Computed values

- Ba₃SSe₂ [P-3m1], temperature: 300 K: r2SCAN+rVV10 median mean free path of heat-carrying phonons 32 nm, median phonon group velocity (heat-carrying modes) 1.8 km s⁻¹, τ_median of heat-conducting phonons 17 ps
- BaSrSiS4 [P21/m], at 300 K: r2SCAN+rVV10 median mean free path of heat-carrying phonons 5.3 nm, median phonon group velocity (heat-carrying modes) 2.3 km s⁻¹, τ_median of heat-conducting phonons 2.5 ps
- manganese gallium chromium selenide Mn₂GaCr₃Se₈ [R-3m], temperature: 300 K: r2SCAN median mean free path of heat-carrying phonons 110 nm, median phonon group velocity (heat-carrying modes) 2.4 km s⁻¹, τ_median of heat-conducting phonons 37 ps
- scandium indium oxide ScInO₃ [R-3], temperature: 600 K: r2SCAN median mean free path of heat-carrying phonons 38 nm, median phonon group velocity (heat-carrying modes) 3.5 km s⁻¹, τ_median of heat-conducting phonons 8.7 ps
- thallium strontium fluoride TlSrF₅ [C2/c], temperature: 300 K: r2SCAN median mean free path of heat-carrying phonons 4.3 nm, median phonon group velocity (heat-carrying modes) 2.0 km s⁻¹, τ_median of heat-conducting phonons 2.1 ps
- cesium indium arsenide Cs₆InAs₃ [P2₁/m], temperature: 300 K: r2SCAN+rVV10 median mean free path of heat-carrying phonons 12 nm, median phonon group velocity (heat-carrying modes) 1.2 km s⁻¹, τ_median of heat-conducting phonons 8.7 ps
- PS₂ScSe₂ [P-1], temperature: 300 K: r2SCAN+rVV10 median mean free path of heat-carrying phonons 31 nm, median phonon group velocity (heat-carrying modes) 2.2 km s⁻¹, τ_median of heat-conducting phonons 13 ps
- AlB₆O₁₈ScSr₆ [R-3], temperature: 600 K: r2SCAN median mean free path of heat-carrying phonons 12 nm, median phonon group velocity (heat-carrying modes) 3.3 km s⁻¹, τ_median of heat-conducting phonons 3.4 ps
- magnesium nickel oxide Mg₆NiO₈ [Fm-3m], temperature: 600 K: r2SCAN+U median mean free path of heat-carrying phonons 17 nm, median phonon group velocity (heat-carrying modes) 5.1 km s⁻¹, τ_median of heat-conducting phonons 3.3 ps
- barium palladium oxide BaPdO₂ [Cmcm], temperature: 600 K: r2SCAN median mean free path of heat-carrying phonons 8.6 nm, median phonon group velocity (heat-carrying modes) 2.4 km s⁻¹, τ_median of heat-conducting phonons 4.1 ps
- gold monosulfide (AuS) [C2/m], temperature: 600 K: r2SCAN+rVV10 median mean free path of heat-carrying phonons 22 nm, median phonon group velocity (heat-carrying modes) 1.7 km s⁻¹, τ_median of heat-conducting phonons 12 ps
- Al₄GeO₈ [C2/m], temperature: 600 K: r2SCAN median mean free path of heat-carrying phonons 17 nm, median phonon group velocity (heat-carrying modes) 4.6 km s⁻¹, τ_median of heat-conducting phonons 3.6 ps
- Ba-Bi compound Ba₃Bi₂ [P-3m1], temperature: 300 K: r2SCAN+rVV10 median mean free path of heat-carrying phonons 19 nm, median phonon group velocity (heat-carrying modes) 1.4 km s⁻¹, τ_median of heat-conducting phonons 11 ps
- lead diselenite (PbSe₂O₅) [P2₁/c], temperature: 300 K: r2SCAN median mean free path of heat-carrying phonons 9.5 nm, median phonon group velocity (heat-carrying modes) 1.5 km s⁻¹, τ_median of heat-conducting phonons 6.8 ps
- potassium terbium sulfide KTbS₂ [R-3m], temperature: 600 K: r2SCAN+rVV10 median mean free path of heat-carrying phonons 12 nm, median phonon group velocity (heat-carrying modes) 2.3 km s⁻¹, τ_median of heat-conducting phonons 5.2 ps
- rubidium scandium oxide RbScO₂ [R-3m], temperature: 300 K: r2SCAN median mean free path of heat-carrying phonons 17 nm, median phonon group velocity (heat-carrying modes) 3.4 km s⁻¹, τ_median of heat-conducting phonons 6.2 ps